Computed values

rev-vdW-DF2 gives the reaction CH3C(O)CHC(CH2)O* → CH3CCHC(CH2)O* + O* on Mo(321) (remark: not checked against measurements) a reaction energy for separately adsorbed reactants and products of -1.26 eV.
r2SCAN+rVV10//rev-vdW-DF2 gives RhCl(CO)(ads) → RhCl(ads) + CO(ads) on N-covered Rh(111), initial N coverage 6.0 atoms nm⁻² (lateral cell area: 1.01 nm²) (remark: the same calculation in rev-vdW-DF2 missed its lab check on clean surfaces' barriers; the layer has a lower arrangement that the search missed; the barrier may be too high, as the path starts above the reactants' lowest state; the layer rearranges into a higher form than its reference, and a lower one may exist; the slab's lower magnetic state isn't used) an intrinsic activation energy of the surface step, from the adsorbed reactant of 0.65 eV, a reverse E_a relative to isolated adsorbed products of 0.75 eV and a TS energy shift, covered minus clean surface, gas-referenced of 0.98 eV.
r2SCAN gives an In atom (bonded to 5 O; 3.52 Å from the defect) at interstitial H (charge -1; as H on metal; nearest metals Ga at 1.6 Å, Zn at 1.8 Å, Ga at 2.9 Å, In at 3.0 Å and Ga at 3.2 Å) in amorphous InGaZnO4 (remark: such values missed their lab check, which had only other elements; a learned potential made the glass; usually not the lowest form at this charge) a ¹¹⁵In quadrupole coupling C_Q (eQV_zz/h) of 131 MHz and an electric field gradient asymmetry parameter of 0.37.
r2SCAN+rVV10 gives HfCp(NMe2)3 adsorbed on TiN(111), with a full layer of O in the places of the next N (coverage 0.68 per nm², intact) (remark: an idealized termination; a bond of the surface opens) a Bader charge on the adsorbate (net, positive for electron loss) of 0.30 e and an adsorption-induced work function change of -2.18 eV.